DFT results

[PBEsol ΔSCF on r2SCAN+rVV10 geometries] adsorbate-free Si(100) with buckled Si-Si dimers in a p(2×2) arrangement, surface Si atom (bonded to H and 3 Si; 0.3 Å below the adsorbate-free surface's top heavy atom) beside reacted H2S (split into SH (on Si) and H (on Si)), at a coverage of 0.85/nm² (remark: its lab check passed, but had no case like this; other products may be lower): core-level Si 2p3/2 binding energy (from the vacuum level of the adsorbate-free surface, calibrated to one measured line) = 104.63 eV, core-level Si 2p3/2 binding-energy shift (relative to the substrate's own line) = 0.29 eV